DFT results

At the r2SCAN level, RbPuF6 (R-3) shows a sizes of spin moments (with spin-orbit coupling, Pu) of 2.49 μB and a net spin moment (with spin-orbit coupling) of 2.84 μB per formula unit.

According to r2SCAN, SrLa2SnO6 (R-3) has an elastic constant (C15) of -16.2 GPa.

At the r2SCAN level, CaY2Mg5 (I4/mmm) shows a volume of 27.0 Å³/atom.

According to HSE06, BiCrTaO6 (Cmm2) has a calculated band gap of 0.84 eV.